Calculated properties

1. CuAu-I InAlAs2: r²SCAN+rVV10 distance to the next valence band 0.00 eV
2. NaScMo2O8 in P-3m1: DFT-r2SCAN distance to the next valence band 0.02 eV
3. NaGeSbO5 in C2/c: DFT-r2SCAN distance to the next valence band 0.24 eV
4. KNaAs2O6 in C2/c: DFT-r2SCAN distance to the next valence band 0.00 eV
5. CsK3ZnSb2 in P63/mmc: r²SCAN+rVV10 distance to the next valence band 0.00 eV
6. Fr2LiBr3 in Cmcm: r²SCAN+rVV10 distance to the next valence band 0.00 eV
7. Sb5O6(PO4) in P2_12_12_1: DFT-r2SCAN distance to the next valence band 0.00 eV
8. Li2SnGeCl6 in R3: r²SCAN+rVV10 distance to the next valence band 0.09 eV